compound & system & functional & remark & percolation barrier for permeation through the glass, measured from the free gas [eV] & bottleneck energy of the easiest diffusion path through the glass, relative to the most stable site [eV] \\
\hline
a-SiOₓ (x = 1.5, Si44O66 model) & one H2O molecule, bottleneck of one cell, ring = 10 Si + 9 O, d(bottleneck center–nearest atom) = 2.52 Å in the unperturbed host, guest–host d_min = 1.76 Å for H···O & r2SCAN on r2SCAN+rVV10 geometries & not checked against measurements; the glass is a bond-switching model & -0.03 & 0.41 \\